Calculated properties

compound & symmetry & functional & net magnetization [Bohr magnetons per atom] \\
\hline
rhombohedral TiVI6 & R3, no. 146 & r2SCAN & 0.38 \\
orthorhombic CaAl2Se4 & Cccm, no. 66 & r2SCAN & 0.00 \\
zinc-blende GaP & F-43m & r²SCAN+rVV10 & 0.00 \\
monoclinic AgSeO3 & C2/m, no. 12 & r²SCAN+rVV10 & 0.00 \\